Calculated properties

Ba6Ga2O (P21/c) by hybrid DFT (HSE06) → computed electronic band gap 0.0 eV
La5SnSe4 (I4/m, no. 87), element: Sn by r2SCAN+rVV10 → E_bind (least tightly bound Sn atom) 2.60 eV, V(pristine) − V(with one vacancy) for the most weakly bound Sn atom 21.3 Å3, change in net cell magnetisation due to a single neutral Sn vacancy 0.00 Bohr magnetons
Mg2NbN3 (P21/c, no. 14) by DFT (r2SCAN) → shear modulus 133 GPa, elastic modulus (E) 316 GPa
HgCdSeS (R3m, no. 160) by HSE06+D3 → magnetic moment per atom 0.0 μ_B/atom
potassium yttrium diphosphate (KYP2O7) (P21/m, no. 11) by r2SCAN+U, at the ground state's structure → estimated E_C − E_5d(Ce³⁺) 1.06 eV
BaMg5Ag2 (Immm, no. 71) by DFT (r2SCAN) → ρ_calc 3.85 g/cc, decomposition energy (negative if stable) 25 meV atom⁻¹, E_coh 2.19 eV per atom, electronic DOS g(E_F) 0.62 per eV per atom
ZnSnAsP (I212121, no. 24) by DFT (r2SCAN) → formation energy from the elements -0.3 eV per atom
MgO (Pm-3m) by DFT (r2SCAN) → formation energy from the elements -2.2 eV per atom [lab value: MgO (Fm-3m): formation enthalpy -601.6 kJ/mol, or -3.118 eV/atom (298 K, microcrystal)]
CaHf2Ir3 (P4/mmm), (110) surface by the study of adsorption in HSE06 (starting from r2SCAN's structures) → E_ads of CO (HSE06) -2.607 eV
La4Bi3Te (I4/mmm, no. 139), slab: large by RPBE → adsorption energy of OH calculated with the RPBE functional -1.05 eV, adsorption energy of OOH calculated with the RPBE functional 2.20 eV, DFT-RPBE adsorption energy of OH relative to that of OOH -3.246 eV
CaPt2Zn4 (I4/mmm) by DFT (r2SCAN) → ρ_calc 10.20 g/cc, decomposition energy (negative if stable) 108 meV atom⁻¹, E_coh 3.30 eV per atom, electronic DOS g(E_F) 0.38 per eV per atom
CuMgInTe3 (I-42d, no. 122) by r2SCAN+rVV10 → average volume per atom 31 Å³/atom
LiWO2(PO4) (Pna21, no. 33) by hybrid DFT (HSE06) → computed electronic band gap 4.9 eV
Eu4H9 (I4/mmm, no. 139) by DFT (r2SCAN) → average volume per atom 13 Å³/atom
Ru4AlSi3 (I4/mmm, no. 139) by DFT (r2SCAN) → computed electronic band gap 0.0 eV
Cu2AlBTe4 (I-4) by DFT (r2SCAN) → formation energy from the elements -0.1 eV per atom